{"formula": "a-InGaZnO4 (low density, 4.75 g/cc)", "case": "O atom (neighbours Ga at 1.88 Å (which has 3 O), Zn at 2.08 Å (4 O), In at 2.18 Å (5 O), In at 2.48 Å (6 O); 2.57 Å from the defect) at an O vacancy holding one H (charge +1; as H on metal; the missing O was bonded to 2 Ga and 1 Zn; nearest metals Ga at 1.7 Å, Ga at 1.9 Å, Zn at 2.3 Å, Ga at 3.6 Å and In at 3.8 Å)", "xc": "LAK on r2SCAN geometries", "remark": "such values missed their lab check; a learned potential made the glass", "C_Q(¹⁷O) [MHz]": 3.30, "EFG tensor asymmetry": 0.71}
{"formula": "monoclinic zirconium dioxide", "case": "substitutional Li on the Zr site, total spin moment of 1 μB in the -2 charge state and 0 μB in the -3 charge state", "xc": "DD-r2SCAN", "remark": "one charge is never the lowest (negative U)", "trap level E_t − E_v (-2/-3) [eV]": 1.76, "trap depth E_c − E_t (-2/-3) [eV]": 4.25}
{"formula": "WOCl2 adsorbed on Si-terminated tetragonal WSi2(112)", "xc": "rev-vdW-DF2", "remark": "some starts fell apart, so it may be short-lived", "zero-point energy change on adsorption (ΔZPE) [eV]": 0.03, "sum of net atomic Bader charges over the adsorbate [e]": -1.62, "adsorption-induced work function change at a coverage of one adsorbate per 1.24 nm² [eV]": 0.36, "ω_max of the adsorbate (harmonic) [cm⁻¹]": 647}
{"formula": "a-InGaZnO (In:Ga:Zn = 4:1:1)", "case": "In atom (bonded to 6 O at 2.14 to 2.28 Å), melt-quench model no. 2, without defects", "xc": "HSE06 on r2SCAN geometries", "remark": "such values missed their lab check, which had only other elements; a learned potential made the glass", "C_Q(¹¹⁵In) [MHz]": -168}
{"formula": "3-hexyne adsorbed on bare θ-TaN(0001), ending in Ta", "case": "molecular adsorption, coverage 1.12 nm⁻²", "xc": "vdW-DF2", "remark": "the surface is metastable, as it has a lower form", "min. d(C–Ta), adsorbate C to surface Ta [angstrom]": 2.32}
{"formula": "dissociation of adsorbed N2 into 2 adsorbed N atoms on W(110)", "xc": "harmonic transition-state theory on rev-vdW-DF2", "remark": "this method missed its lab check on barriers", "log10 of the forward rate constant in s⁻¹ at 200 °C": 9.7, "log10 of the forward rate constant in s⁻¹ at 300 °C": 10.3, "log10 of the forward rate constant in s⁻¹ at 400 °C": 10.7, "log₁₀(k_−1/s⁻¹), reverse step, per site with θ = 1 for each reacting adsorbate, T = 300 °C": -8.6, "log10 of the reactive sticking coefficient at 300 °C": 0.0}
{"formula": "amorphous Si2N2O network", "case": "reaction Si-N + H2O → Si-OH + H-N of one molecule with one Si-N bond, transition structure for attack on a 1.79 Å bond picked for a low-energy TS, target Si 4-fold coordinated by N, leaving N 3-fold by Si at 93° and 156° to the bond", "xc": "r2SCAN+rVV10", "remark": "a learned potential made the glass", "imaginary frequency (rest of the glass fixed) [cm⁻¹]": 489, "Si···N separation of the attacked centre and the leaving atom [angstrom]": 2.19, "Si···O separation of the attacked centre and the guest molecule's O [angstrom]": 1.80, "distance d(O–H) between the molecule's O and the H being transferred [angstrom]": 1.08, "r(leaving N···transferred H) [angstrom]": 1.44}
{"formula": "β-Si3N4(0001) with 6.0 NH2 and 6.0 NH per nm²", "case": "reaction N-TaCl4* + NH3 → N-TaCl3(NH2)* + HCl (co-reactant's ligand exchange; following N-H* + TaCl5 → N-TaCl4* + HCl; the grafted Ta is bonded to one N of the surface; one surface proton has also moved), 1.50 nm² cell", "xc": "transition-state theory on RPBE//r2SCAN+rVV10", "remark": "r2SCAN+rVV10 missed its lab check on barriers; the products lie above the transition state; the saddle may be that of another motion", "log10 r (r in s⁻¹ per free site), from the gas phase at 1 Torr and 100 °C": -7.3, "log10 r (r in s⁻¹ per free site), from the gas phase at 1 Torr and 200 °C": -5.4, "log10 r (r in s⁻¹ per free site), from the gas phase at 1 Torr and 300 °C": -4.2, "log10 r (r in s⁻¹ per free site), from the gas phase at 1 Torr and 400 °C": -3.3, "log₁₀ of the first-order rate constant for reaction from the adsorbed state, in s⁻¹, at 100 °C": -1.2, "log₁₀ of the first-order rate constant for reaction from the adsorbed state, in s⁻¹, at 200 °C": 1.5}
{"formula": "B replacing one Si atom near the interface of the SiO2/Si(001) stack after H addition", "case": "z = 3.7 Å into Si, with z = 0 at interface 1", "xc": "HISS", "remark": "one site in one model; the passivant doesn't stay bonded at the defect; its depth differs with its charge; not checked against measurements", "binding energy E_b referenced to an isolated H atom, positive for a bound state, with the defect charge unchanged at -1 [eV]": 1.09}
{"formula": "amorphous Si4O5N2 network", "case": "one NH3 molecule, bottleneck geometry for a single cell: centre to nearest atom of the empty glass 2.03 Å, ring composition 7 Si, 3 N and 4 O, shortest guest–glass separation H···O 1.94 Å", "xc": "r2SCAN+rVV10", "remark": "a learned potential made the glass; a lower path may be missing", "jump distance [angstrom]": 1.3, "largest net host-atom displacement for the hop across the barrier [angstrom]": 0.8, "ΔE‡ for that one hop from the shallower to the deeper site (coarser settings) [eV]": 0.61, "saddle-point energy of that single hop relative to its lower-energy endpoint (lower-precision settings) [eV]": 1.15}
{"formula": "unsupported (001) nanosheet comprising 6 cationic layers of orthorhombic Pca21-Hf0.5Zr0.5O2", "case": "polar axis c, Hf and Zr in alternate planes, 1×2 cell, with 2 × (OH⁻ added on the positive face and H⁺ added on the negative face), doped with 1 Sr for Hf and 1 O vacancy per 53 Å² cell, dopants in the outermost cation layer at the polarization's positive face", "xc": "PBEsol on r2SCAN+rVV10 geometries", "remark": "the same calculation in r2SCAN+rVV10 missed its lab check; includes a lasting rearrangement of the host; the doped film is only metastable with the dopants in the middle", "segregation energy from the film's middle (negative if favorable) [eV per Sr]": -1.177}
{"formula": "gas-phase unimolecular decomposition of the SbBr2(NH2) cation to the SbBr2 cation and neutral NH2", "xc": "ωB97M-V//ωB97X-D3(BJ)", "remark": "not checked against measurements", "energy change on dissociation at 0 K [eV]": 1.71}
{"formula": "Si-terminated bare CoSi2(111) surface (outermost trilayer Si-Co-Si)", "case": "O atom (bonded to 2 Si of the surface) of reacted O3 (split into 2 × O (on Si) and O (on Co and Si)), adsorption density 0.91 nm⁻²", "xc": "RPBE ΔSCF on r2SCAN+rVV10 geometries", "remark": "its lab check passed, but had no case like this; other products may be lower", "O 1s core-level binding energy (CLBE, Fermi-level reference, aligned to one measured peak) [eV]": 530.89}
{"formula": "zirconium trialuminide (Al3Zr)", "sg": "I4/mmm, #139", "case": "Zr-site vacancy, ZrAl3 prototype, tI16", "xc": "PBEsol + transition-state theory with r2SCAN vibrations", "remark": "the same calculation in r2SCAN missed its lab check on diffusion in compounds", "log₁₀(D_d / cm² s⁻¹) of the defect itself at 300 °C, perpendicular to the c axis": -30.3}
{"formula": "C2H6 on 2×1-reconstructed Si0.5Ge0.5(100) with both atoms of each dimer capped by one Cl", "case": "molecular adsorption, coverage 0.82 nm⁻²", "xc": "r2SCAN+rVV10", "remark": "one random arrangement of the alloy", "E_def(surface) [eV]": 0.00, "distortion energy of the adsorbate, E_dist,ads [eV]": 0.00, "interaction energy of the deformed adsorbate and surface [eV]": -0.16, "adsorption energy contribution from nonlocal vdW correlation [eV]": -0.11}
{"formula": "the gas-phase dissociative electron attachment e⁻ + HfCl3(NCO) → HfCl2(NCO) + Cl⁻", "xc": "r2SCAN-D4//ωB97X-D3(BJ)", "remark": "not checked against measurements", "thermochemical threshold E_th(0 K) [eV]": 1.71}
{"formula": "CH3-covered Si-terminated (10-11) surface of hexagonal MoSi2", "case": "slab area 1.07 × 10⁻¹⁴ cm² per cell", "xc": "rev-vdW-DF2", "work function at an adsorbate density of 0.9 nm⁻² [eV]": 4.71, "mean net charge per adsorbate from Bader analysis, coverage 0.9 per nm² [e]": -0.61, "work function at an adsorbate density of 2.8 nm⁻² [eV]": 4.36, "mean net charge per adsorbate from Bader analysis, coverage 2.8 per nm² [e]": -0.63, "work function at an adsorbate density of 3.7 nm⁻² [eV]": 4.30, "mean net charge per adsorbate from Bader analysis, coverage 3.7 per nm² [e]": -0.63}
{"formula": "the reaction Ni(tmeda)* → Ni* + tmeda* on Ni(111)", "case": "tmeda: tetramethylethylenediamine", "xc": "r2SCAN+rVV10//rev-vdW-DF2", "remark": "this method puts whole depositions too far uphill", "reaction energy for separately adsorbed reactants and products [eV]": 0.90}
{"formula": "wurtzite zinc(II) oxide", "sg": "P6_3mc, #186", "case": "substitutional Ga on the Zn site adjacent to substitutional Sn on the Zn site, charge +1, atom: Sn with 4 O at 2.12 to 2.47 Å, part of the defect", "xc": "PBEsol ΔSCF on r2SCAN geometries", "remark": "such values missed their lab check, which had only other elements", "Sn 3d binding energy minus that of tin substituting for zinc in charge state +2 [eV]": -1.64}
{"formula": "bond-cleaving attack of HF, accompanied by HCl, on the Si–N bond of the Si3N4 cluster model Si(NH2)2F-NHSiH3 in water", "case": "associative mechanism, 3 additional explicit waters, preformed etchant complex at 1 mol/L", "xc": "ωB97M-V/SMD//B3LYP-D4", "remark": "this method missed its lab check; probably overstates the barrier, as another protonated group would leave first; ωB97M-V's Si-N barriers are far below those from measured etch rates", "gas-phase electronic energy component of the Gibbs free energy of activation at 25 °C [kJ/mol]": 20.1, "continuum solvation term of the activation Gibbs energy ΔG‡ at 25 °C [kJ/mol]": 23.6, "zero-point correction to the Gibbs free energy barrier at 25 °C [kJ/mol]": -9.3, "thermal enthalpy term ΔH‡_therm of the Gibbs energy of activation at 25 °C [kJ/mol]": 1.5, "−TΔS‡ at 25 °C [kJ/mol]": -4.2}
{"formula": "the reaction MoO(NH)Cl3* → MoOCl3* + NH* on Mo/N-terminated β-Mo2N(001)", "xc": "RPBE//rev-vdW-DF2", "E_TS − E_IS, with the adsorbed reactant as initial state [eV]": 1.04}
{"formula": "alpha-aluminum oxide", "case": "substitutional Ru on the Al site, total spin moment of 1 μB in the 0 charge state and 0 μB in the -1 charge state", "xc": "r²SCAN", "remark": "such barriers missed their lab check, and real ones can be far lower", "classical thermal barrier for electron capture from the 1D configuration-coordinate model, starting charge state 0 [eV]": 1.53, "nonradiative electron capture barrier in the Marcus approximation, charge state 0 before capture [eV]": 1.40, "Marcus hole-capture barrier, q = -1 [eV]": 1.65}
{"formula": "wz-AlN with a cation-site Sc concentration of 41.7%", "case": "+2% biaxially strained (0001) film, disorder represented by a single Al28Sc20N48 SQS, concerted polarization flip through the flat-layered hexagonal structure", "xc": "r2SCAN+rVV10", "remark": "not checked against measurements", "ferroelectric switching barrier [meV per formula unit]": 66.8, "energy difference between the reversed and initial states at fixed dopant positions [meV per formula unit]": -2.0}
{"formula": "wurtzite gallium(III) nitride", "sg": "P6_3mc, #186", "case": "substitutional B on the Ga site adjacent to an interstitial F atom, in the q = -1 charge state", "xc": "r²SCAN", "remark": "such values missed their lab check", "initial-state chemical shift of the nitrogen 1s binding energy for one atom 1.7 Å from the centre of the defect, referenced to the perfect lattice [eV]": -2.06, "initial-state E_B(defective) − E_B(pristine) for N 1s, averaged over 3 atoms 2.7 Å from the defect center [eV]": -0.23, "initial-state E_B(defective) − E_B(pristine) for N 1s, averaged over 3 atoms 3.9 Å from the defect center [eV]": -1.12}
{"formula": "a-InGaZnO (In:Ga:Zn = 1:1:2)", "case": "Zn atom (bonded to 4 O; 3.94 Å from the defect) at interstitial H (charge -1; as a hydroxyl; nearest metals Ga at 2.5 Å, Zn at 2.8 Å, In at 2.9 Å, Ga at 3.0 Å and Zn at 3.3 Å)", "xc": "r²SCAN", "remark": "such values missed their lab check; a learned potential made the glass; metals trap two of the electrons, and in HSE06 such forms are almost never as stable as charge +1; includes a lasting rearrangement of the glass", "⁶⁷Zn quadrupole coupling constant (C_Q) [MHz]": -29.0, "EFG tensor asymmetry": 0.66}
{"formula": "(101)-oriented α-cristobalite SiO2 with a single-silanol surface concentration of 4.9 × 10¹⁴ cm⁻²", "case": "surface O atom (bonded to Si, and to Hf of the adsorbate; 0.2 Å above the adsorbate-free surface's top heavy atom) beside the adsorbed product of the step O-H* + Hf(MeCp)2Me(OMe) → O-Hf(MeCp)2(OMe)* + CH4, adsorption density 0.61 nm⁻²", "xc": "HSE06 ΔSCF on r2SCAN+rVV10 geometries", "remark": "its lab check passed, but had no case like this; the product may have lower forms", "oxygen 1s ionisation energy referred to the adsorbate-free surface's vacuum level after calibration against a single measured line [eV]": 536.38, "O 1s relative binding energy (substrate line set to zero) [eV]": -1.57}
{"formula": "unpassivated silicon (100) in the p(2×2) tilted-dimer structure", "case": "O atom (bonded to H and Si, and to Si of the surface) of intact adsorbed SiMe3(OH), adsorption density 0.85 nm⁻²", "xc": "r2SCAN on r2SCAN+rVV10 geometries", "remark": "at best metastable, as a reacted form is lower", "Bader atomic charge q(O) in the electronic ground state [e]": -1.56, "net Bader charge of the core-ionized oxygen atom, core-hole charge included [e]": -0.99, "change in adsorbate Bader electron population from the ground state to the core-hole state (overestimates electron transfer)": 0.26}
{"formula": "gaseous NBr2", "xc": "PBE0-D3(BJ)", "N-Br bond distance, center to ligand [angstrom]": 1.841, "intrinsic atomic orbital (IAO) charge of the central N atom [e]": -0.41, "net atomic charge of the central nitrogen atom by Bader partitioning [e]": -0.42}
{"formula": "the gas-phase dissociative ionization e⁻ + Mo(CO)3(PH3) → Mo(CO)3⁺ + PH3 + 2 e⁻", "xc": "ωB97M-V//ωB97X-D3(BJ)", "remark": "not checked against measurements; far from the other functionals", "thermochemical threshold E_th(0 K) [eV]": 8.93}
{"formula": "TiN(111) surface with a full O monolayer at bulk-continuation N sites, one in three O present as O-H", "case": "reaction Ru(chd)(CO)3 → Ru(chd)(CO)2* + CO (Ru(chd)(CO)3 = tricarbonyl(1,3-cyclohexadiene)ruthenium), in-plane cell area 0.93 nm², pressure of the gas 10 Pa", "xc": "transition-state theory on rev-vdW-DF2//r2SCAN+rVV10", "remark": "not checked against measurements", "Arrhenius desorption energy E_des of the gaseous product, T = 250 °C [eV]": 0.17, "log10 k_des (k_des in s⁻¹) for the gaseous product at 250 °C": 12.8}
{"formula": "Sr and Sn co-doped wurtzite AlN (12.5% and 12.5% of cation sites, respectively)", "case": "σ = 0, monodomain, single SQS configuration, Al36Sr6Sn6N48", "xc": "HSE06", "remark": "the same calculation in r2SCAN+rVV10 missed its lab check", "piezoelectric coefficient d33 [pm/V]": 5.6, "piezoelectric coefficient d31 [pm/V]": -2.6, "piezoelectric coefficient d15 [pm/V]": -4.3, "thin-film piezoelectric coefficient d33,f along c, substrate-clamped [pm/V]": 3.81}
{"formula": "fcc Al(111) / Si-terminated fluorite NiSi2(111) junction", "case": "stack given from the bottom upwards, 13:7 matched surface cells, coherency strain up to 0.5%, azimuthal misorientation 5° between successive crystals' close-packed rows", "xc": "r2SCAN + Landauer transport", "remark": "this method missed its lab check on sharp joins of pure metals; an idealized interface", "AR [fΩ m²]": 1.77, "mean reflection coefficient for electrons arriving from the bottom Al layer [%]": 76.6, "⟨R⟩ from the top NiSi2 side [%]": 40.5, "Landauer conductance per unit cross-sectional area [×10¹⁵ S/m²]": 0.3307}